DFT results

At the transition-state theory on RPBE with r²SCAN+rVV10's prefactor level, a single Ti adatom on Ag(111) with both in-plane lattice constants reduced by 1.5% (remark: not checked against measurements; only a scale, as the barrier is under 3 kT) shows a hopping rate per path in the easiest direction at 25 °C of 1e+12 s⁻¹, a hopping rate per path in the easiest direction at 100 °C of 1.1e+12 s⁻¹, a hopping rate per path in the easiest direction at 250 °C of 1.3e+12 s⁻¹ and a hopping rate per path in the easiest direction at 400 °C of 1.3e+12 s⁻¹.
At the transition-state theory on r²SCAN+rVV10 with PBEsol's prefactor level, a single H adatom on Pd(100) (remark: this method missed its lab check on barriers; the slab's magnetism may be an artefact; only a scale, as the barrier is under 3 kT) shows a hopping rate per path in the easiest direction at 25 °C of 5.7e+10 s⁻¹, a hopping rate per path in the easiest direction at 100 °C of 1.3e+11 s⁻¹, a hopping rate per path in the easiest direction at 250 °C of 3.1e+11 s⁻¹ and a hopping rate per path in the easiest direction at 400 °C of 4.8e+11 s⁻¹.